{"formula": "CaZnAgGa", "sg": "No. 216", "case": "constrained to the CaMgAgGa lattice", "xc": "DFT-LDA", "density of states N(E) averaged over approximately EF ± 0.2 eV [states/eV per atom]": 0.432, "mean Fermi speed [10⁵ m/s]": 7.695}
{"formula": "V5Ni", "sg": "No. 10", "case": "biaxially strained by +0.5% in the (001) plane", "xc": "r2SCAN meta-GGA", "density of states N(E) averaged over approximately EF ± 0.2 eV [states/eV per atom]": 1.192}
{"formula": "TiInSi", "sg": "No. 63", "xc": "r2SCAN+SOC", "density of states N(E) averaged over approximately EF ± 0.2 eV [states/eV per atom]": 0.441}
{"formula": "ZrRuNiSi2", "sg": "No. 119", "xc": "LAK", "density of states N(E) averaged over approximately EF ± 0.2 eV [states/eV per atom]": 0.434}